DFT results

formula	case	method	remark	isotropic Ge-73 hyperfine coupling constant of the atom with the largest spin density, charge state 0 [MHz]
interstitial H near the interface of SiO2 on Si0.75Ge0.25(001) strained to Si	8.3 Å into the Si0.75Ge0.25 from interface 1, bonded to 1 Ge + 1 Si at charge +1, bonded to 1 Si at charge -1	HSE06	one site in one model; this method missed its lab check	-67.5